Task: estimate the GGA-PBEsol result for ZnO (under biaxial strain of -1% in the (0001) plane).
Answer: mean electron effective mass 0.14 electron masses
In experiments on unstrained ZnO (wurtzite, P63mc), the electron mass is 0.24 m_e.

Q: What does GGA-PBEsol give for KO₃Br in R3m (under biaxial strain of +2.4% in the (0001) plane)?
A: The mean electron effective mass is 0.68 electron masses.

Q: What does DFT-LDA give for Ca3NSb in Pm-3m (remark: doubtful: the gap is so narrow that the bands may be inverted)?
A: The mean electron effective mass is 0.10 electron masses.

Task: estimate the r2SCAN meta-GGA result for YScGa₂N₄ in P4mm (remark: doubtful).
Answer: mean electron effective mass 0.33 electron masses

Q: What does GGA-PBEsol give for NaGaTe2 in I-42d?
A: The mean electron effective mass is 0.19 electron masses.

Q: What does GLLB-SC give for rock salt RbI in Fm3̄m (at 1 gigapascals)?
A: The mean electron effective mass is 0.35 electron masses.
As measured, RbI (Fm-3m) at ambient pressure has an electron mass of 0.72 m_e (polaron mass, low temperature, cyclotron resonance).

Q: What does GGA-PBEsol give for HgCd2S3 in P3m1 (on the lattice of HgZn2S3)?
A: The mean electron effective mass is 0.08 electron masses.

Q: What does GGA-PBE give for zinc-blende CdTe in F-43m (+0.5% biaxial strain in the (001) plane)?
A: The mean electron effective mass is 0.05 electron masses.
Measurements on unstrained CdTe (zincblende, F-43m) find an electron mass of 0.11 m_e (300 K).

Task: estimate the GLLB-SC result for β-Li₃Sb (-1.6% strain applied along the [110] axis) (remark: doubtful: the result may have an error that comes from the set-up or the analysis).
Answer: mean electron effective mass 0.36 electron masses

Q: What does GGA-PBE give for GaP (under biaxial strain of +0.75% in the (001) plane) (remark: doubtful: the k-points may have missed a band edge, or a crossing of bands)?
A: The mean electron effective mass is 0.34 electron masses.
Measurements on GaP (F-43m) find an electron mass of 0.25 m_e (n-type, cyclotron mass, B along [100], pulsed-field cyclotron resonance).

Q: What does DFT-LDA give for NaI in Fm-3m?
A: The mean electron effective mass is 0.25 electron masses.

Task: estimate the SCAN result for ordered Sc₀.₅In₀.₅N in P4/mmm (at 6 gigapascals) (remark: doubtful).
Answer: mean electron effective mass 0.38 electron masses

Task: estimate the GGA-PBEsol result for K2HgO2 in I4/mmm (remark: doubtful).
Answer: mean electron effective mass 1.04 electron masses

Task: estimate the GGA-PBEsol result for In₂GaN₃ in Immm (in the Sc₂GaN₃ lattice).
Answer: mean electron effective mass 0.27 electron masses

Q: What does r2SCAN meta-GGA give for delafossite CuAlO2 in R-3m?
A: The mean electron effective mass is 0.71 electron masses.

Task: estimate the GGA-PBEsol result for ordered In₀.₅Al₀.₅P in P3m1.
Answer: mean electron effective mass 0.35 electron masses

Q: What does DFT-LDA give for Na₃YLu₂S₆ in C2/m (remark: doubtful)?
A: The mean electron effective mass is 0.47 electron masses.

Task: estimate the PBE+D3(BJ) result for antifluorite Na₂O (at 10 gigapascals).
Answer: mean electron effective mass 0.36 electron masses

Q: What does GGA-PBE give for La₄O₄SeS in C2/m (remark: doubtful)?
A: The mean electron effective mass is 0.96 electron masses.

Q: What does GGA-PBE give for rock salt CaS in Fm3̄m?
A: The mean electron effective mass is 0.43 electron masses.

Task: estimate the GGA-PBEsol result for M'-YTaO₄ in P2/c.
Answer: mean electron effective mass 1.65 electron masses

Q: What does AM05 give for delafossite CuLaO₂?
A: The mean electron effective mass is 0.71 electron masses.

Q: What does DFT-LDA give for rutile SnO₂ in P4₂/mnm (under biaxial strain of +0.75% in the (001) plane)?
A: The mean electron effective mass is 0.18 electron masses.
Measurements on unstrained SnO2 (P42/mnm) find an electron mass of 0.3 m_e (density-of-states).

Task: estimate the LDA (VWN) result for cubic BAs in F-43m (+3% biaxial strain in the (001) plane).
Answer: mean electron effective mass 0.31 electron masses

Q: What does GGA-PBE give for α-Li₂O?
A: The mean electron effective mass is 0.52 electron masses.

Q: What does DFT-LDA give for Ca₆As₂PI₃ in C2/m (remark: doubtful)?
A: The mean electron effective mass is 0.42 electron masses.

Q: What does PBE+D3(BJ)+SOC give for rock salt BaS in Fm3̄m (under biaxial strain of -0.5% in the (001) plane) (remark: doubtful)?
A: The mean electron effective mass is 0.43 electron masses.

Q: What does DFT-LDA give for MgGeN₂ in I4̄2d?
A: The mean electron effective mass is 0.25 electron masses.

Task: estimate the GGA-PBEsol result for CaZn₂P₂ in P3̄m1 (-2% strain applied along the [0001] axis).
Answer: mean electron effective mass 0.32 electron masses

Task: estimate the GGA-PBEsol result for NaCl.
Answer: mean electron effective mass 0.39 electron masses

Task: estimate the GGA-PBEsol result for Ca₄S₃O in Pm3̄m.
Answer: mean electron effective mass 0.41 electron masses

Q: What does GGA-PBEsol give for NaNCO in R3m?
A: The mean electron effective mass is 0.65 electron masses.